[hybrid DFT (HSE06)] ZnCaSrP2 (Cmc21, no. 36): formation energy = -1.08 eV/atom
[DFT (LDA)] GaPdTa6 (Pm-3, no. 200): density of states within about 0.2 eV of the Fermi level = 1.463 states/eV per atom
[PET-OMAD-S (machine-learned potential)] AgBiS (P1): volume = 24.8 Å³/atom
[DFT (PBEsol)] Ti2Cr2C3 (R3m): volume = 10.0 Å³/atom
[SOGGA11] AuAgBr4 (C2/m, no. 12): median energy of the optical transitions = 0.834 eV
[DFT (r2SCAN)] CuScGe (P63/mmc, no. 194): volume = 16.5 Å³/atom
[DFT (PBEsol)] NiPtFe3Ti (Pm, no. 6), on the lattice of MnFe3PtNi: density of states within about 0.2 eV of the Fermi level = 0.930 states/eV per atom, spin polarisation near the Fermi level = -9.07 %, largest spin moment on one atom = 2.265 μB
[r2SCAN+rVV10] Hg3BiI3 (Pm): reflectance at 589 nm = 30.79 %, refractive index at 589 nm = 3.154, extinction coefficient at 589 nm = 0.986, refractive index at 193 nm = 1.601, extinction coefficient at 193 nm = 1.632
[RPA@r2SCAN] V5TiC4 (P4/m, no. 83): formation energy = -0.38 eV/atom
[r2SCAN+rVV10] MnFe8Pt2Pd (Amm2), +2.25% shear strain between [001] and [010] (remark: not the ground state; doubtful: the cells may differ in a second way, such as a distortion that only some of them made, so their differences needn't come from the stated change): density of states within about 0.4 eV of the Fermi level = 0.636 states/eV per atom
[DFT (r2SCAN)] Zn2Cd3Te5 (Cm, no. 8), +1.6% biaxial strain in the (100) plane: longest distance from Zn to its first shell of neighbours = 2.710 Å, strain normal to the (100) plane = -1.385 %
[PBEsol+DMFT] SrPdAs (P-6m2): calculated band gap = 0.00 eV